DFT results

trigonal Mg3Sb2 (+2% strain along [11-20], no Poisson relaxation) was studied in r²SCAN, where its energy relative to the unstrained cell equals 2.542 meV/atom and its uniaxial stress, positive in tension equals 1.540 GPa.
LiPN2 (I-42d) ([100] axis strained uniaxially by +2%) was studied in r²SCAN, where its energy relative to the unstrained cell equals 2.295 meV/atom and its uniaxial stress, positive in tension equals 4.199 GPa.
GaAlN2 (R-3m) (+2% (11-20) biaxial strain, out-of-plane dimension fixed) was studied in PBEsol, where its energy relative to the unstrained cell equals 13.03 meV/atom and its mean in-plane stress, positive in tension equals 11.82 GPa.
Within r2SCAN+rVV10, LiZnP (F-43m) (-0.75% uniaxial strain along [111]) is found to have an energy relative to the unstrained cell of 0.405 meV/atom and a uniaxial stress, positive in tension of -1.056 GPa.
Within LDA, AgCd (Pm-3m) (-2.4% uniaxial strain along [111]) (remark: doubtful) is found to have an energy relative to the unstrained cell of 6.848 meV/atom.
zinc-blende AlSb ((001) biaxial strain, ε = +4.5%) was studied in PET-OMat-S (machine-learned potential), where its energy relative to the unstrained cell equals 25.62 meV/atom and its mean in-plane stress, positive in tension equals 2.854 GPa.
Within r²SCAN, white tin (Sn) (+2% (001) biaxial strain, out-of-plane dimension fixed) (remark: doubtful) is found to have an energy relative to the unstrained cell of 8.818 meV/atom.
hexagonal ZnS (-3% (11-20) biaxial strain, out-of-plane dimension fixed) was studied in Stillinger-Weber (force field), where its energy relative to the unstrained cell equals 27.62 meV/atom and its mean in-plane stress, positive in tension equals -9.185 GPa.
HfSiC2 (P-4m2) (-3% strain along [100], no Poisson relaxation) was studied in PET-OMat-S+D3(BJ) (machine-learned potential), where its energy relative to the unstrained cell equals 12.24 meV/atom and its uniaxial stress, positive in tension equals -10.52 GPa.
B3 ZnO ((111) biaxial strain, ε = -1%) was studied in PET-MAD-S 1.6+D3(BJ) (machine-learned potential), where its energy relative to the unstrained cell equals 1.963 meV/atom and its mean in-plane stress, positive in tension equals -2.591 GPa.
ZnAl2O4 spinel ([001] axis strained uniaxially by +2.4%) was studied in LDA, where its energy relative to the unstrained cell equals 3.170 meV/atom and its uniaxial stress, positive in tension equals 4.636 GPa.
Within PBEsol, LiAlSi (F-43m) (+2% biaxial strain in the (110) plane, other dimensions held) is found to have an energy relative to the unstrained cell of 6.742 meV/atom and a mean in-plane stress, positive in tension of 3.042 GPa.
BeZn2S2Se (P3m1) (+3% biaxial strain in the (0001) plane, other dimensions held) was studied in PET-OMat-S (machine-learned potential), where its energy relative to the unstrained cell equals 16.49 meV/atom and its mean in-plane stress, positive in tension equals 4.238 GPa.
Within PBE+D3, Li2O (Fm-3m) (+2.4% (111) biaxial strain, out-of-plane dimension fixed) is found to have an energy relative to the unstrained cell of 5.392 meV/atom and a mean in-plane stress, positive in tension of 4.636 GPa.
rhombohedral KNbO3 (R3m) ((0001) biaxial strain, ε = -1.5%) was studied in PBE, where its energy relative to the unstrained cell equals 5.113 meV/atom and its mean in-plane stress, positive in tension equals -4.328 GPa.
Within Vashishta (force field), zinc-blende InP (F-43m) ((111) biaxial strain, ε = +1%) is found to have an energy relative to the unstrained cell of 2.038 meV/atom and a mean in-plane stress, positive in tension of 1.275 GPa.
Within GFN1-xTB (tight binding), anatase (TiO2) ((110) biaxial strain, ε = +4.5%) is found to have an energy relative to the unstrained cell of 26.45 meV/atom and a mean in-plane stress, positive in tension of 8.802 GPa.
B2 PdCu (Pm-3m) (-1.2% biaxial strain in the (001) plane) was studied in SevenNet-0 (machine-learned potential), where its energy relative to the unstrained cell equals -0.288 meV/atom and its mean in-plane stress, positive in tension equals 0.299 GPa.
Within AIREBO (force field), cubic diamond (C) ((001) biaxial strain, ε = -1.6%) is found to have an energy relative to the unstrained cell of 11.29 meV/atom and a mean in-plane stress, positive in tension of -20.66 GPa.
Sr2NH (R-3m) (+2.4% strain along [11-20], no Poisson relaxation) was studied in PBEsol, where its energy relative to the unstrained cell equals 3.452 meV/atom and its uniaxial stress, positive in tension equals 2.448 GPa.
Within PBE, B2 LuAu (Pm-3m) ((001) biaxial strain, ε = +3%) (remark: doubtful) is found to have an energy relative to the unstrained cell of 20.41 meV/atom.
B3 AlP ([001] axis strained uniaxially by +1.6%) was studied in PET-OMat-S (machine-learned potential), where its energy relative to the unstrained cell equals 1.543 meV/atom and its uniaxial stress, positive in tension equals 1.467 GPa.
rock-salt LaP (Fm-3m) (+1.5% strain along [001], no Poisson relaxation) was studied in MACE-MPA-0 (machine-learned potential), where its energy relative to the unstrained cell equals 2.768 meV/atom and its uniaxial stress, positive in tension equals 2.075 GPa.
Within PBEsol, KLaS2 (R-3m) ((0001) biaxial strain, ε = +1.5%) is found to have an energy relative to the unstrained cell of 3.432 meV/atom and a mean in-plane stress, positive in tension of 1.326 GPa.
Mg2SiO4 (Fd-3m) ((001) biaxial strain, ε = +0.8%) was studied in PBEsol, where its energy relative to the unstrained cell equals 1.167 meV/atom and its mean in-plane stress, positive in tension equals 2.781 GPa.
Within LDA, CdCl2-type CdBr2 ([11-20] axis strained uniaxially by +1.5%) is found to have an energy relative to the unstrained cell of 0.758 meV/atom and a uniaxial stress, positive in tension of 0.642 GPa.
zinc-blende BAs ([110] axis strained uniaxially by -2.25%) was studied in PBEsol, where its energy relative to the unstrained cell equals 6.931 meV/atom and its uniaxial stress, positive in tension equals -7.313 GPa.
AuIn2 (Fm-3m) (-3% biaxial strain in the (001) plane, other dimensions held) was studied in r²SCAN (remark: doubtful), where its energy relative to the unstrained cell equals 22.19 meV/atom.
Within PET-OMat-S (machine-learned potential), hexagonal Na3Sb (P63/mmc) (+1% biaxial strain in the (0001) plane) is found to have an energy relative to the unstrained cell of 0.936 meV/atom and a mean in-plane stress, positive in tension of 0.492 GPa.
Within PBE, zinc-blende AlAs ((110) biaxial strain, ε = -0.75%) is found to have an energy relative to the unstrained cell of 1.229 meV/atom and a mean in-plane stress, positive in tension of -1.086 GPa.
Within PET-OMAD-S (machine-learned potential), YGa2 (P6/mmm) (+1.2% biaxial strain in the (0001) plane) is found to have an energy relative to the unstrained cell of 3.230 meV/atom and a mean in-plane stress, positive in tension of 2.012 GPa.
alpha-Ti (P6_3/mmc) ((0001) biaxial strain, ε = -1.6%) was studied in PET-MAD-S 1.6 (machine-learned potential), where its energy relative to the unstrained cell equals 5.730 meV/atom and its mean in-plane stress, positive in tension equals -3.318 GPa.